Calculated properties

| compound | symmetry | system | method | remark | result |
|---|---|---|---|---|---|
| CsRbBr2F2 | Cmcm | - | r2SCAN | - | Voigt–Reuss–Hill shear modulus 7.85 GPa; Young's modulus (Voigt–Reuss–Hill average) 20.93 GPa; mixing energy relative to RbBrF and CsBrF in the I4/mmm structure 7.828 meV per atom; ν$_{H}$ 0.334; polycrystalline longitudinal elastic wave velocity v$_{l}$ 2.813 km s⁻¹; polycrystalline shear wave velocity 1.405 km s⁻¹ |
| Pt4Zn3Ga | C2/m | Tl substituting for Ga, 1 in 4 | HSE06 | doubtful: it includes the strain energy of another functional's geometry | substitutional energy 2.0 eV |
| HfZrSe4 | Pc | - | r2SCAN | doubtful | conduction-band effective mass 1.35 m0 |
| SrRuGe$_{3}$ | P6$_{3}$/mmc | neutral Ge vacancy (V$_{\mathrm{Ge}}$), supercell size: 30 atoms | r2SCAN | - | mean radial displacement of the defect's first coordination shell (positive outward) 0.188 Å; maximum atomic displacement in the host lattice 0.246 Å |
| KFeAgF$_{6}$(100) surface | C2 | d$_{slab}$ = 11.8 Å | optB88-vdW | - | maximum atom-resolved spin moment 4.005 μB |
| Ca$_{2}$LaSbO$_{6}$(001) surface | P2$_{1}$/c | d$_{slab}$ = 4.1 Å | r2SCAN | - | calculated bandgap energy 2.2 eV |
| hexagonal pentaniobium trisilicide | - | Mn dopant on a Si site (Mn$_{\mathrm{Si}}$), 1 in every 12 substituted | PBEsol | - | substitutional energy 2.1 eV |
| Cu$_{4}$Si$_{2}$Se$_{5}$S | Cm | - | SCAN0 | - | calculated bandgap energy 2.7 eV |